Calculated properties

A 2D sheet of monoclinic PtSe4 (P21/c) (1 monolayer) was studied in r²SCAN+D3(BJ)+SOC, where its work function Φ equals 5.0 eV.
Within DFT-PBEsol, tetragonal Ti3WCo2(110) surface (P4/mmm) (slab thickness = 8.6 Å) is found to have a work function Φ of 4.4 eV.
Within DFT-r2SCAN, orthorhombic Hf2Au8Zn(001) surface (Immm) (slab thickness = 19.0 Å) is found to have a work function Φ of 4.2 eV.
A sheet of TiTe (P4/nmm) (4 layers) was studied in HSE06+D3(BJ), where its work function Φ equals 3.8 eV.